DFT results

Compound, Space group, Theory, Magnetic moment [μB/atom]
tetragonal Ti12Zn3Ga, No. 123, r²SCAN, 0.00
Nb12NiAl3, Pmmm, r²SCAN, 0.03
kosmochlor (NaCrSi2O6), -, r²SCAN+U, 0.30
orthorhombic Ti6GaSn, No. 38, r²SCAN, 0.00
monoclinic MnSc2Se2S2, No. 8, r²SCAN, 0.00
monoclinic C12H10CuN4O4, No. 14, r²SCAN+rVV10, 0.03
tetragonal Rb2NaPuOF5, No. 107, r²SCAN, 0.40
orthorhombic Ni2IrPt3, No. 65, r²SCAN, 0.45
orthorhombic WCrB2, No. 38, r²SCAN, 0.00
KNa2LiRh2O6, C2/m, r²SCAN, 0.00
orthorhombic NiPd4Pt2, No. 65, r²SCAN, 0.30
BaAgPdF6, P1, r²SCAN, 0.00
rhombohedral K2GaNpCl6, No. 146, r²SCAN+U, 0.40
triclinic Li2InVF6, No. 1, r²SCAN+U, 0.20
orthorhombic LiPbUS4, No. 74, r²SCAN, 0.00
monoclinic Ba3LaAl2O8, No. 13, r²SCAN, 0.00
YCo2Al, Pmma, r²SCAN, 0.81
rhombohedral CrSnS3, No. 148, r²SCAN+rVV10, 0.00
orthorhombic KLaMnTe3, No. 63, r²SCAN+rVV10, 0.00
rhombohedral Rb3Ce3ZrSe8, No. 166, r²SCAN+rVV10, 0.20
cubic PbPaF6, No. 225, r²SCAN, 0.12
Zr4CoNiSb2, Pm, r²SCAN, 0.00
monoclinic Fr2NaCu2Cl6, No. 12, r²SCAN+rVV10, 0.09
monoclinic CrMn4Ru, No. 5, r²SCAN, 0.00
triclinic Y2CuGe4O12, No. 2, r²SCAN+U, 0.05
quadruple perovskite EuCu3Mn4O12, -, r²SCAN+U, 0.18
triclinic C10H6Cl4CuF2N2, No. 2, r²SCAN+rVV10, 0.00
tetragonal Y2Ni2Pt5Ga, No. 127, r²SCAN, 0.06
tetragonal Zr4TiIn3, No. 139, r²SCAN, 0.00
Ag6(PF6)F6, R-3, r²SCAN, 0.05
tetragonal MnFe2, No. 139, r²SCAN, 0.00
orthorhombic FeNi5Al2, No. 55, r²SCAN, 0.51